Relaxed structures from a DFT study of interstitial Ge near the interface of HfO2/SiO2 on Si0.75Ge0.25(001) strained to Si

They can include metastable forms and reference structures, such as a clean host or a free molecule. Learned potentials proposed many of the starting structures, and made any amorphous part.

A periodic cell (Ge23H4Hf33O130Si100, charge +1, net moment 1 μB), relaxed in r2SCAN:
290
Lattice="10.8885 0 0 0 10.8885 0 1.0626 -0.3853 38.1647" pbc="T T T"
O 2.905 2.656 0.182
Si 4.153 3.706 0.213
O 8.437 8.055 0.166
Si 9.558 9.238 0.205
Si 2.143 7.115 0.287
Si 7.269 6.96 0.407
Si 4.275 9.385 0.403
Si 1.812 1.477 0.476
Si 7.607 1.675 0.542
Si 9.221 3.396 0.526
Si 0.364 8.129 1.51
Si 5.769 2.659 1.632
Si 3.173 5.443 1.563
Ge 0.203 2.616 1.743
Ge 8.418 5.311 1.661
Ge 5.728 8.115 1.747
Si 8.601 10.835 1.71
Ge 3.037 10.833 1.771
Ge 1.665 4.141 2.945
Si 9.917 6.723 2.922
Si 4.45 1.326 3.065
Si 7.035 4.018 3.105
Si 4.41 6.705 3.114
Si 1.617 9.435 3.058
Ge 7.136 9.54 3.068
Si 9.867 1.224 3.2
Ge 3.024 2.701 4.396
Si 8.446 2.651 4.442
Si 0.301 5.427 4.413
Si 3.009 8.095 4.419
Ge 8.532 8.064 4.389
Si 5.744 -0.027 4.479
Si 5.755 5.387 4.508
Si 0.354 10.786 4.52
Si 1.684 1.317 5.832
Si 7.1 1.317 5.809
Si 4.364 4.05 5.81
Si 9.832 4.035 5.783
Si 1.651 6.758 5.775
Si 7.132 6.751 5.832
Si 9.845 9.448 5.809
Si 4.375 9.468 5.806
Ge 8.464 -0.067 7.185
Si 3.055 -0.022 7.194
Si 0.298 2.676 7.186
Ge 5.706 2.658 7.184
Ge 3.001 5.411 7.199
Si 8.501 5.402 7.189
Ge 0.28 8.071 7.204
Si 5.755 8.12 7.194
Si 4.377 1.31 8.61
Si 9.831 1.314 8.556
Si 1.629 4.041 8.576
Ge 7.087 4.065 8.566
Si 9.802 6.736 8.618
Si 4.403 6.761 8.571
Ge 1.655 9.506 8.564
Si 7.093 9.472 8.588
Si 11.123 -0.061 9.948
Si 3.028 2.729 9.934
Si 5.771 -0.031 9.959
Ge 8.438 2.637 9.984
Si 0.287 5.388 9.974
Si 5.714 5.409 9.981
Ge 3.045 8.119 9.988
Si 8.442 8.122 9.972
Si 1.633 1.336 11.164
Si 9.775 4.061 11.306
Si 1.633 6.752 11.346
Si 7.06 6.777 11.315
Si 4.448 9.511 11.31
Si 7.072 1.286 11.423
Si 4.384 4.055 11.386
Si 9.769 9.486 11.379
Ge 3.034 0.051 12.555
Ge 11.123 2.6 12.577
Ge 8.404 5.419 12.73
Si 3.044 5.479 12.727
Si 11.166 8.12 12.711
Si 8.402 -0.083 12.825
Si 5.731 2.674 12.797
Ge 5.749 8.14 12.777
Ge 1.618 4.028 13.901
Si 1.706 9.54 13.901
Si 4.354 1.285 14.121
Si 9.823 1.268 14.088
Si 9.807 6.797 14.108
Si 7.042 4.056 14.189
Si 4.288 6.873 14.201
Ge 7.088 9.475 14.371
Si 0.596 0.121 15.323
Si 2.686 2.46 15.261
Si 10.983 5.161 15.272
Si 8.765 2.918 15.355
Si 3.306 8.723 15.399
Si 5.116 10.37 15.446
Si 5.882 5.717 15.47
Si 8.302 7.787 15.648
O 1.622 1.32 15.75
O 9.883 4.042 15.816
O 7.119 6.695 15.899
H 0.872 5.767 16.371
O 3.072 3.286 16.595
O 8.21 2.148 16.678
O 11.226 10.185 16.713
H 5.377 -0.097 16.851
O 5.113 5.396 16.866
O 2.515 8.603 16.858
O 8.94 8.062 17.128
Si 1.306 9.316 17.712
O 6.491 3.549 17.993
Si 2.597 3.356 18.145
O 10.04 5.879 18.14
Si 7.861 2.7 18.168
O 1.074 3.952 18.253
Si 5.321 4.632 18.273
Si 9.807 7.466 18.379
O 11.25 8.201 18.399
O 2.687 1.871 18.742
O 9.228 3.446 18.661
O 3.838 4.194 18.797
Si 10.504 4.469 18.824
O 1.975 10.239 18.852
O 7.407 1.501 19.12
O 5.951 5.558 19.435
Si 2.055 0.74 19.694
O 9.004 7.715 19.784
O 11.434 1.262 20.02
O 6.633 10.07 20.127
Si 7.503 0.54 20.406
O 10.709 4.744 20.388
O 9.103 0.263 20.569
O 2.905 0.566 21.045
Si 6.348 5.192 20.966
Si 10.365 1.037 21.19
O 7.791 4.535 21.241
Si 9.166 7.996 21.381
Hf 5.95 8.814 21.471
O 5.236 4.166 21.585
O 6.334 6.671 21.65
O 10.326 8.975 21.728
O 7.053 1.209 21.794
O 3.208 5.765 21.818
O 9.995 2.424 22.028
Hf 9.676 4.471 21.99
O 4.096 8.242 22.023
O 9.29 6.59 22.236
O 7.818 8.575 22.189
O 2.801 3.149 22.311
Si 3.84 4.37 22.346
O 1.5 7.705 22.3
O 11.027 0.299 22.473
Si 2.965 7.195 22.519
O 5.345 10.297 22.721
Hf 3.102 1.05 22.956
O 11.244 4.83 23.297
Hf 0.649 9.249 23.27
O 2.539 9.963 23.447
Hf 7.531 6.654 23.474
Hf 6.531 0.873 23.681
O 4.862 1.988 23.72
O 1.542 1.834 23.895
O 3.788 4.603 24.006
O 6.413 5.03 23.969
Hf 10.385 1.562 24.09
O 8.357 2.014 24.145
O 8.807 4.885 24.09
O 3.298 7.217 24.197
O 5.827 7.64 24.169
Hf 1.788 3.848 24.334
Hf 4.392 9.213 24.274
O 11.413 7.849 24.807
Hf 10.374 6.062 24.873
O 8.673 7.486 24.915
O 10.559 10.618 24.854
O 6.165 10.177 25.034
Hf 4.979 5.948 25.13
O 3.667 0.376 25.186
Hf 7.452 3.634 25.158
O 10.935 3.089 25.399
O 1.318 5.503 25.623
O 6.529 1.701 25.692
Hf 4.484 2.241 25.855
O 2.658 3.041 26.066
O 5.534 4.041 26.079
Hf 2.108 7.337 26.159
O 3.661 8.803 26.171
O 6.622 6.318 26.458
O 3.709 6.035 26.675
O 9.698 6.017 26.729
O 8.533 9.8 26.656
Hf 6.765 -0.197 26.895
O 1.374 0.801 26.947
Hf 8.23 7.624 26.909
Hf 10.458 10.446 26.905
O 1.226 9.144 26.993
Hf 2.946 10.511 27.028
O 7.926 3.805 27.056
O 9.839 1.473 27.184
Hf 0.873 2.745 27.308
O 4.612 0.945 27.494
O 6.407 8.868 27.69
Hf 6.432 4.965 28.028
O 9.918 7.974 28.127
O 1.904 6.939 28.227
O 7.184 1.17 28.345
O 10.321 3.945 28.312
Hf 8.801 2.542 28.515
O 2.154 3.846 28.49
O 4.815 3.731 28.597
Hf 3.326 5.501 28.669
O 7.937 6.242 28.671
Hf 9.87 5.889 28.867
O 5.164 6.436 29.017
O 2.686 9.803 28.99
O 10.558 10.349 28.977
Hf 11.665 8.536 29.096
Hf 5.503 1.925 29.33
O 0.86 1.893 29.433
O 7.19 3.49 29.542
Hf 5.705 8.396 29.52
O 5.322 10.537 29.816
O 3.629 1.561 30.042
O 10.979 6.972 30.242
O 9.222 1.944 30.412
Hf 2.246 2.993 30.355
O 7.338 8.387 30.493
O 2.851 5.1 30.582
Hf 10.821 0.508 30.658
O 9.397 4.774 30.739
Hf 3.513 10.421 30.658
O 4.271 8.499 30.971
O 0.862 9.373 30.993
O 5.738 2.516 31.392
Hf 7.792 3.235 31.538
O 11.762 3.735 31.739
O 1.783 0.906 31.77
Si 10.404 4.597 31.977
Si 7.596 8.412 32.086
O 9.756 -0.082 32.224
Hf 11.029 7.912 32.246
O 3.372 3.365 32.337
O 6.912 4.896 32.301
O 2.243 7.19 32.38
O 9.028 7.779 32.365
Hf 2.357 5.173 32.609
O 7.763 1.634 32.73
Si 4.719 2.543 32.674
O 11.091 5.839 32.748
O 6.3 7.571 32.735
O 7.34 9.895 32.671
O 3.026 9.814 32.784
O 4.136 1.033 32.891
Si 8.399 0.193 33.032
O 9.384 3.759 32.991
Hf 3.921 7.968 32.995
Si 2.601 0.455 33.13
O 4.534 5.93 33.091
Si 6.179 5.965 33.217
O 5.427 3.099 34.042
O 11.077 8.743 34.058
O 1.9 0.72 34.531
O 8.669 0.089 34.645
Si 9.617 3.677 34.643
O 2.351 5.191 34.662
O 6.881 6.084 34.692
O 11.151 3.304 34.758
O 3.285 7.708 34.884
O 9.275 5.111 35.253
O 8.621 2.648 35.351
O 9.092 7.645 35.445
Si 5.394 2.425 35.537
Si 10.647 8.194 35.501
O 6.483 1.246 35.639
O 3.996 1.672 35.642
Si 8.225 6.279 35.588
Si 2.362 6.57 35.566
Si 8.091 1.16 35.686
O 11.707 7.002 35.846
Si 2.397 1.548 35.87
Ge 1.372 3.788 36.162
O 5.6 3.489 36.774
O 10.801 9.23 36.785
O 2.918 6.073 37.009
O 7.721 6.131 37.133
O 2.265 0.581 37.209
O 8.501 0.727 37.178
H 10.559 3.175 37.232
H 6.006 9.653 37.415
O 4.216 7.942 38.043

A periodic cell (Ge23H4Hf33O130Si100), relaxed in r2SCAN:
290
Lattice="10.8885 0 0 0 10.8885 0 1.0626 -0.3853 38.1647" pbc="T T T"
O 8.474 8.059 0.145
O 3.045 2.599 0.204
Si 9.573 9.263 0.226
Si 9.3 3.463 0.287
Si 4.193 3.763 0.274
Si 2.153 7.142 0.287
Si 4.318 9.369 0.436
Si 7.636 1.767 0.476
Si 7.319 6.956 0.45
Si 1.994 1.399 0.564
Si 0.396 8.165 1.519
Ge 0.227 2.595 1.618
Ge 8.503 5.287 1.634
Si 3.169 5.471 1.579
Si 8.6 0.007 1.658
Si 5.844 2.728 1.654
Ge 5.772 8.106 1.767
Ge 3.163 10.8 1.891
Ge 1.669 4.111 2.914
Si 9.958 6.737 2.922
Si 9.909 1.248 3.147
Si 4.55 1.368 3.109
Si 7.111 4.059 3.121
Si 4.435 6.713 3.131
Si 1.657 9.434 3.098
Ge 7.17 9.577 3.058
Ge 3.061 2.72 4.381
Si 8.507 2.667 4.429
Si 0.341 5.426 4.393
Si 3.044 8.095 4.444
Ge 8.567 8.092 4.366
Si 5.812 -0.004 4.502
Si 5.797 5.407 4.511
Si 0.378 10.814 4.503
Si 1.718 1.337 5.823
Si 7.17 1.336 5.822
Si 4.402 4.064 5.809
Si 9.874 4.054 5.784
Si 1.688 6.748 5.783
Si 7.168 6.783 5.83
Si 4.415 9.49 5.814
Si 9.882 9.465 5.803
Ge 8.515 -0.054 7.19
Si 3.084 -0.004 7.187
Si 0.338 2.694 7.182
Ge 5.746 2.668 7.169
Ge 3.044 5.42 7.201
Si 8.532 5.423 7.177
Ge 0.314 8.079 7.186
Si 5.79 8.141 7.196
Si 4.412 1.327 8.605
Si 9.875 1.331 8.565
Si 1.666 4.055 8.58
Ge 7.117 4.084 8.561
Si 4.437 6.778 8.578
Si 9.835 6.753 8.615
Ge 1.685 9.517 8.559
Si 7.13 9.492 8.591
Si 11.161 -0.048 9.943
Si 3.063 2.741 9.931
Si 5.801 -0.015 9.953
Ge 8.467 2.656 9.968
Si 0.316 5.402 9.966
Si 5.747 5.423 9.973
Ge 3.074 8.135 9.98
Si 8.474 8.137 9.968
Si 1.667 1.349 11.168
Si 9.803 4.074 11.303
Si 1.661 6.767 11.344
Si 7.09 6.791 11.315
Si 4.475 9.53 11.31
Si 7.102 1.305 11.417
Si 4.414 4.071 11.384
Si 9.801 9.501 11.378
Ge 3.067 0.067 12.549
Ge 11.147 2.614 12.562
Ge 8.433 5.434 12.718
Si 3.068 5.492 12.721
Si 11.193 8.133 12.707
Si 8.429 -0.066 12.816
Si 5.758 2.688 12.791
Ge 5.772 8.153 12.763
Ge 1.641 4.038 13.899
Si 1.732 9.558 13.899
Si 4.38 1.302 14.124
Si 9.844 1.288 14.086
Si 9.829 6.812 14.11
Si 7.067 4.075 14.183
Si 4.311 6.889 14.197
Ge 7.108 9.49 14.361
Si 0.616 0.138 15.309
Si 2.706 2.47 15.253
Si 8.784 2.937 15.346
Si 11.001 5.172 15.263
Si 3.329 8.739 15.394
Si 5.137 10.379 15.44
Si 5.903 5.734 15.456
Si 8.314 7.804 15.634
O 1.647 1.328 15.758
O 9.903 4.056 15.831
O 7.133 6.712 15.912
H 0.886 5.773 16.37
O 3.079 3.292 16.601
O 8.22 2.172 16.678
O 11.237 10.205 16.709
H 5.397 -0.093 16.848
O 5.128 5.404 16.857
O 2.533 8.625 16.863
O 8.946 8.084 17.127
Si 1.315 9.335 17.7
O 6.489 3.557 18.017
Si 2.598 3.372 18.142
Si 7.865 2.714 18.162
O 10.043 5.901 18.154
O 1.074 3.969 18.268
Si 5.319 4.647 18.263
Si 9.813 7.492 18.37
O 11.257 8.223 18.401
O 9.224 3.465 18.677
O 2.678 1.896 18.766
O 3.837 4.214 18.797
Si 10.503 4.487 18.823
O 1.97 10.256 18.858
O 7.421 1.512 19.122
O 5.939 5.574 19.436
Si 2.041 0.754 19.697
O 9.009 7.739 19.785
O 11.415 1.269 20.031
O 6.613 10.092 20.135
Si 7.486 0.562 20.413
O 10.697 4.756 20.395
O 9.081 0.271 20.606
Si 6.32 5.203 20.966
O 2.881 0.581 21.058
Si 10.35 1.05 21.203
O 7.763 4.553 21.262
Si 9.147 8.009 21.381
Hf 5.927 8.827 21.463
O 5.204 4.181 21.589
O 6.299 6.681 21.657
O 7.019 1.233 21.798
O 3.176 5.783 21.822
O 10.291 8.996 21.761
O 9.975 2.438 22.041
Hf 9.657 4.487 21.984
O 4.071 8.26 22.034
O 9.268 6.603 22.241
O 7.789 8.579 22.184
O 2.767 3.167 22.319
Si 3.808 4.387 22.348
O 1.473 7.727 22.306
O 11.017 0.319 22.489
Si 2.937 7.213 22.523
O 5.334 10.301 22.727
Hf 3.065 1.071 22.964
O 11.213 4.845 23.309
Hf 11.512 9.268 23.286
Hf 7.503 6.66 23.471
O 2.517 9.98 23.458
Hf 6.5 0.889 23.684
O 4.829 1.999 23.728
O 1.512 1.857 23.912
O 3.757 4.62 24.009
O 6.382 5.042 23.973
Hf 10.356 1.579 24.102
O 8.776 4.899 24.102
O 8.326 2.026 24.154
O 3.269 7.232 24.2
O 5.801 7.651 24.177
Hf 1.76 3.868 24.346
Hf 4.368 9.223 24.272
O 11.382 7.863 24.814
O 10.529 -0.248 24.874
Hf 10.341 6.076 24.881
O 8.639 7.499 24.92
O 6.122 10.196 25.048
Hf 4.948 5.964 25.132
O 3.625 0.402 25.2
Hf 7.422 3.648 25.163
O 10.902 3.107 25.416
O 1.285 5.52 25.633
O 6.495 1.716 25.702
Hf 4.451 2.255 25.872
O 2.626 3.06 26.077
O 5.503 4.059 26.083
Hf 2.072 7.356 26.169
O 3.621 8.821 26.171
O 6.593 6.328 26.459
O 9.673 6.037 26.742
O 3.674 6.059 26.673
O 8.492 9.824 26.666
Hf 6.719 -0.18 26.911
Hf 8.194 7.64 26.911
Hf 10.415 10.464 26.931
O 1.336 0.82 26.971
O 1.181 9.163 27.002
Hf 2.906 10.527 27.027
O 7.896 3.815 27.06
O 9.806 1.495 27.205
Hf 0.833 2.76 27.322
O 4.573 0.954 27.508
O 6.371 8.87 27.681
Hf 6.394 4.968 28.023
O 9.876 8.001 28.135
O 1.857 6.954 28.232
O 10.286 3.963 28.337
O 7.143 1.193 28.359
Hf 8.763 2.556 28.536
O 2.122 3.845 28.499
O 4.78 3.722 28.586
Hf 3.276 5.51 28.669
O 7.902 6.249 28.67
Hf 9.833 5.909 28.881
O 5.13 6.425 29.006
O 2.64 9.802 28.987
O 10.513 10.377 29.007
Hf 11.618 8.562 29.114
Hf 5.466 1.948 29.355
O 0.83 1.903 29.479
Hf 5.671 8.375 29.508
O 7.151 3.518 29.553
O 5.299 10.535 29.803
O 3.598 1.566 30.08
O 10.936 6.998 30.252
O 9.18 1.964 30.427
Hf 2.216 3.02 30.383
O 7.307 8.345 30.471
O 2.811 5.124 30.567
Hf 3.497 10.413 30.633
Hf 10.782 0.537 30.709
O 9.357 4.79 30.774
O 4.241 8.485 30.942
O 11.698 9.412 31.019
O 5.676 2.6 31.411
Hf 7.749 3.293 31.551
O 1.751 0.947 31.845
O 11.722 3.758 31.759
Si 10.362 4.608 32.015
Si 7.563 8.449 32.062
O 9.727 0.033 32.322
O 3.317 3.409 32.328
O 6.923 4.959 32.343
Hf 11.001 7.934 32.274
O 2.208 7.236 32.361
O 9.002 7.852 32.369
O 7.293 9.961 32.548
Hf 2.301 5.213 32.63
O 7.667 1.69 32.711
Si 4.675 2.634 32.711
O 3.091 9.863 32.73
O 11.037 5.867 32.761
O 6.285 7.627 32.757
Si 8.303 0.255 33.033
O 4.125 1.13 33.023
O 9.376 3.742 33.033
Hf 3.892 7.978 33.002
Si 2.625 0.471 33.147
O 4.527 5.975 33.079
Si 6.164 6.021 33.249
O 5.358 3.246 34.066
O 11.059 8.753 34.082
O 1.968 0.528 34.606
O 2.33 5.319 34.586
O 8.384 0.124 34.66
Si 9.493 3.671 34.704
O 6.824 6.156 34.736
O 3.236 7.789 34.883
O 11.012 3.302 34.987
O 8.391 2.686 35.314
O 9.189 5.136 35.254
O 9.064 7.675 35.457
Si 10.623 8.208 35.532
O 3.653 2.18 35.648
Si 5.211 2.624 35.58
Si 8.175 6.325 35.632
Si 2.336 6.61 35.563
Si 7.814 1.216 35.694
O 6.188 1.332 35.662
O 11.662 6.993 35.865
Si 2.422 1.216 35.995
H 1.184 1.887 36.512
Ge 11.862 3.756 36.577
O 5.562 3.629 36.814
O 10.814 9.262 36.789
O 2.882 6.11 37.004
O 8.268 0.787 37.167
O 7.711 6.165 37.176
O 2.742 0.271 37.26
H 6.032 9.668 37.454
O 4.243 7.957 38.037

A periodic cell (Ge23H4Hf33O130Si100, charge -1, net moment 1 μB), relaxed in r2SCAN:
290
Lattice="10.8885 0 0 0 10.8885 0 1.0626 -0.3853 38.1647" pbc="T T T"
O 8.48 8.034 0.133
O 3.02 2.595 0.181
Si 9.582 9.236 0.237
Si 4.197 3.731 0.272
Si 2.16 7.11 0.297
Si 9.317 3.36 0.404
Si 7.32 6.94 0.447
Si 4.33 9.326 0.429
Si 1.968 1.393 0.546
Si 7.633 1.699 0.506
Si 0.409 8.139 1.522
Ge 8.512 5.271 1.615
Si 3.182 5.441 1.582
Ge 0.261 2.545 1.714
Si 5.842 2.688 1.653
Si 8.611 10.847 1.686
Ge 5.78 8.078 1.779
Ge 3.156 10.776 1.846
Si 9.975 6.705 2.922
Ge 1.694 4.1 2.951
Si 4.546 1.323 3.099
Si 7.126 4.021 3.11
Si 4.445 6.681 3.138
Si 1.673 9.411 3.094
Ge 7.178 9.538 3.083
Si 9.909 1.191 3.195
Si 8.512 2.634 4.432
Ge 3.078 2.681 4.387
Si 0.347 5.407 4.406
Ge 8.582 8.047 4.372
Si 3.056 8.069 4.437
Si 5.81 -0.034 4.502
Si 5.816 5.377 4.498
Si 0.4 10.769 4.516
Si 1.73 1.303 5.831
Si 7.169 1.308 5.823
Si 4.423 4.033 5.804
Si 9.88 4.023 5.788
Si 1.698 6.73 5.786
Si 7.179 6.744 5.834
Si 9.898 9.424 5.81
Si 4.421 9.459 5.817
Si 3.096 -0.031 7.185
Ge 5.753 2.64 7.17
Si 0.348 2.662 7.172
Ge 3.06 5.391 7.184
Si 8.544 5.394 7.173
Ge 0.326 8.048 7.193
Si 5.8 8.106 7.184
Ge 8.524 10.804 7.175
Si 4.421 1.298 8.604
Si 9.886 1.298 8.553
Si 1.678 4.027 8.567
Ge 7.127 4.057 8.558
Si 4.45 6.746 8.567
Si 9.845 6.72 8.614
Ge 1.698 9.492 8.559
Si 7.14 9.463 8.579
Si 0.281 -0.072 9.93
Si 5.814 -0.044 9.937
Si 3.074 2.715 9.915
Ge 8.481 2.624 9.953
Si 0.33 5.374 9.951
Si 5.755 5.399 9.96
Ge 3.091 8.103 9.967
Si 8.486 8.11 9.952
Si 1.676 1.325 11.154
Si 9.816 4.047 11.287
Si 1.673 6.738 11.332
Si 7.101 6.766 11.299
Si 4.49 9.501 11.296
Si 7.114 1.274 11.403
Si 4.425 4.046 11.371
Si 9.811 9.478 11.364
Ge 3.079 0.041 12.527
Ge 11.157 2.588 12.545
Ge 8.447 5.41 12.693
Si 3.082 5.468 12.704
Ge 5.783 8.126 12.746
Si 11.204 8.109 12.686
Si 8.443 -0.09 12.798
Si 5.769 2.661 12.768
Ge 1.653 4.014 13.882
Si 1.742 9.535 13.882
Si 4.391 1.279 14.103
Si 9.855 1.265 14.071
Si 9.84 6.788 14.089
Si 7.079 4.052 14.159
Si 4.322 6.867 14.184
Ge 7.122 9.464 14.343
Si 2.719 2.446 15.233
Si 11.01 5.148 15.239
Si 0.629 0.119 15.287
Si 8.795 2.921 15.323
Si 5.919 5.711 15.433
Si 3.342 8.721 15.373
Si 5.149 10.356 15.413
Si 8.327 7.78 15.612
O 1.66 1.306 15.75
O 9.914 4.036 15.825
O 7.149 6.686 15.905
H 0.889 5.752 16.351
O 3.092 3.264 16.591
O 8.224 2.167 16.665
O 11.248 10.191 16.697
H 5.41 -0.118 16.824
O 5.152 5.375 16.843
O 2.55 8.613 16.855
O 8.956 8.064 17.114
Si 1.329 9.322 17.681
O 6.498 3.535 18.044
Si 7.88 2.699 18.149
Si 2.61 3.356 18.125
O 10.054 5.889 18.158
O 1.087 3.955 18.264
Si 5.33 4.632 18.252
Si 9.826 7.482 18.355
O 11.27 8.213 18.392
O 9.237 3.45 18.674
O 2.685 1.886 18.77
O 3.845 4.201 18.786
Si 10.515 4.473 18.812
O 1.975 10.242 18.853
O 7.454 1.487 19.109
O 5.939 5.566 19.432
Si 2.043 0.74 19.688
O 9.027 7.736 19.779
O 11.417 1.255 20.029
O 6.618 10.086 20.14
Si 7.495 0.555 20.411
O 10.707 4.737 20.39
O 9.085 0.257 20.63
Si 6.324 5.198 20.959
O 2.879 0.574 21.058
Si 10.359 1.043 21.207
O 7.768 4.552 21.265
Si 9.158 8.003 21.374
Hf 5.932 8.82 21.464
O 5.21 4.179 21.593
O 6.301 6.675 21.654
O 7.018 1.237 21.79
O 3.183 5.783 21.828
O 10.297 8.991 21.77
O 9.985 2.432 22.044
Hf 9.666 4.483 21.977
O 4.074 8.26 22.034
O 9.278 6.598 22.237
O 7.797 8.569 22.178
O 2.771 3.167 22.322
O 1.478 7.722 22.316
Si 3.814 4.385 22.351
O 11.031 0.317 22.494
Si 2.944 7.213 22.528
O 5.342 10.298 22.727
Hf 3.067 1.069 22.959
O 11.218 4.842 23.31
Hf 11.519 9.267 23.291
Hf 7.511 6.656 23.465
O 2.524 9.978 23.462
Hf 6.505 0.892 23.677
O 4.832 1.997 23.722
O 1.519 1.857 23.916
O 3.763 4.618 24.013
O 6.388 5.043 23.978
Hf 10.363 1.58 24.104
O 8.782 4.899 24.104
O 8.333 2.025 24.153
O 3.277 7.233 24.205
O 5.809 7.652 24.173
Hf 1.765 3.867 24.349
Hf 4.376 9.227 24.278
O 11.385 7.867 24.823
O 10.534 -0.249 24.877
Hf 10.346 6.078 24.881
O 8.64 7.497 24.919
O 6.134 10.199 25.046
Hf 4.955 5.967 25.137
O 3.636 0.399 25.203
Hf 7.426 3.649 25.166
O 10.908 3.106 25.418
O 1.29 5.523 25.633
O 6.499 1.721 25.697
Hf 4.454 2.256 25.866
O 2.631 3.061 26.081
O 5.507 4.061 26.088
Hf 2.08 7.357 26.175
O 3.629 8.823 26.177
O 6.591 6.342 26.468
O 9.678 6.044 26.741
O 3.68 6.06 26.676
O 8.498 9.822 26.669
Hf 6.729 -0.172 26.909
Hf 8.201 7.643 26.915
Hf 10.423 10.463 26.935
O 1.344 0.82 26.973
O 1.195 9.167 27.01
Hf 2.917 10.53 27.042
O 7.899 3.826 27.061
O 9.809 1.493 27.207
Hf 0.842 2.762 27.331
O 4.581 0.964 27.508
O 6.362 8.897 27.698
Hf 6.399 4.981 28.033
O 9.888 8.009 28.133
O 1.87 6.962 28.236
O 10.29 3.969 28.331
O 7.147 1.199 28.359
Hf 8.767 2.563 28.536
O 2.124 3.857 28.499
O 4.784 3.747 28.601
Hf 3.29 5.515 28.68
O 7.912 6.258 28.672
Hf 9.844 5.915 28.884
O 5.134 6.452 29.016
O 2.658 9.819 29.005
O 10.524 10.38 29.007
Hf 11.632 8.567 29.12
Hf 5.465 1.948 29.36
O 0.832 1.916 29.469
Hf 5.651 8.412 29.527
O 7.159 3.527 29.55
O 5.29 10.574 29.836
O 3.59 1.587 30.068
O 10.946 7.004 30.25
O 9.189 1.973 30.422
Hf 2.214 3.035 30.389
O 7.292 8.369 30.477
O 2.81 5.13 30.571
Hf 10.791 0.546 30.703
Hf 3.48 10.444 30.677
O 9.365 4.799 30.767
O 4.237 8.527 30.979
O 11.713 9.417 31.02
O 5.682 2.593 31.405
Hf 7.748 3.302 31.551
O 1.754 0.952 31.831
O 11.721 3.761 31.77
Si 10.364 4.62 32.016
Si 7.561 8.457 32.069
O 9.731 0.021 32.299
O 3.331 3.416 32.332
O 6.908 4.969 32.325
Hf 11.005 7.946 32.285
O 2.207 7.242 32.374
O 9.003 7.855 32.352
O 7.3 9.964 32.573
O 7.685 1.692 32.7
Si 4.683 2.624 32.71
Hf 2.31 5.217 32.65
O 11.038 5.878 32.759
O 6.285 7.635 32.763
O 3.039 9.872 32.785
Si 8.321 0.26 33.032
O 4.114 1.115 32.977
O 9.361 3.763 33.025
Hf 3.873 7.996 33.042
O 4.52 5.987 33.084
Si 2.595 0.498 33.177
Si 6.158 6.028 33.246
O 5.401 3.215 34.052
O 11.045 8.763 34.087
O 1.907 0.651 34.606
O 2.317 5.294 34.594
O 8.446 0.146 34.653
Si 9.471 3.678 34.698
O 6.825 6.15 34.729
O 10.97 3.227 34.948
O 3.22 7.759 34.905
O 9.197 5.147 35.24
O 8.365 2.706 35.326
O 9.051 7.683 35.449
Si 10.614 8.21 35.541
O 3.718 2.132 35.609
Si 5.253 2.591 35.574
Si 8.175 6.326 35.631
Si 2.308 6.578 35.581
Si 7.847 1.21 35.7
O 6.224 1.293 35.653
O 11.645 6.992 35.857
Si 2.34 1.393 36.007
Ge 11.709 3.078 36.613
O 5.598 3.592 36.813
H 1.643 4.326 36.85
O 10.806 9.255 36.8
O 2.862 6.08 37.016
O 2.594 0.361 37.237
O 8.319 0.768 37.161
O 7.71 6.155 37.17
H 6.055 9.609 37.442
O 4.265 7.905 38.023
